First-principles data

| crystal | symmetry | case | theory | result | experiment |
|---|---|---|---|---|---|
| B2 CoAl | - | - | DFT-PBEsol | density of states within about 0.2 eV of the Fermi level 0.406 states/eV per atom; shear modulus (Hill average) 118.9 GPa; Young's modulus (Hill average) 296.3 GPa; elastic constant C11 303.8 GPa; elastic constant C12 139.6 GPa; elastic constant C44 152.4 GPa | Young's modulus 294 GPa (B2) |
| ZrSnSe4 | - | sheet, -2.4% biaxial strain in its plane | DFT (r2SCAN) | density of states within about 0.2 eV of the Fermi level 0.132 states/eV per atom; energy relative to the unstrained cell 12.27 meV/atom; mean in-plane stress, positive in tension -2.040 N/m | - |
| TaNbCN | P3m1 | - | MS2 | density of states within about 0.2 eV of the Fermi level 0.588 states/eV per atom | - |
| WV3C4 | P-3m1 | - | DFT-PBEsol | density of states within about 0.2 eV of the Fermi level 0.843 states/eV per atom | - |